Task: estimate the GGA-PBEsol result for neutral H at an interstitial site (H_i) in β-ZrSi (in the silicon-rich limit, using a cell of 24 atoms).
Answer: formation energy -0.04 eV

Q: What does r²SCAN give for neutral H at an interstitial site (H_i) in GeC7 (#215) (in the germanium-rich limit, using a cell of 64 atoms) (remark: doubtful: it includes the strain energy of another functional's geometry)?
A: The formation energy is 2.07 eV.

Task: estimate the SevenNet-0 (machine-learned potential) result for neutral vanadium on the Ta site (14-fold site) in Ta3V (#10) (Ta-rich limit, 32-atom supercell under -0.8% (001) biaxial strain ({211} of the parent cubic lattice)).
Answer: formation energy -0.36 eV

Task: estimate the r2SCAN+rVV10 result for a neutral In vacancy (site 3 of 4) in In4Ga3As7 (Cm) (42-atom cell, from the pure elements) (remark: doubtful: it includes the strain energy of another functional's geometry).
Answer: formation energy 3.47 eV

Q: What does PBE+D3(BJ) give for neutral Zn on the Cd site (Zn_Cd) (site 5 of 5) in Cd5ZnSSe5 (#6) (pure-element reservoirs, 24-atom supercell) (remark: doubtful: it includes the strain energy of another functional's geometry)?
A: The formation energy is -0.06 eV.

Q: What does GGA-PBEsol give for a neutral missing Cu atom (v_Cu) in Cu2GaAlO4 (#164) (pure-element reservoirs, 32-atom supercell)?
A: The formation energy is 1.25 eV.

Task: estimate the SCAN result for neutral Si on the Nb site (Si_Nb) in NbSiC2 (#186) (pure-element reservoirs, 32-atom supercell) (remark: doubtful: it includes the strain energy of another functional's geometry).
Answer: formation energy -0.47 eV

Q: What does SevenNet-l3i5 (machine-learned potential) give for a neutral missing F atom (v_F) (site 4 of 4) in β-AlF3 (in the fluorine-rich limit, using a cell of 24 atoms)?
A: The formation energy is 6.79 eV.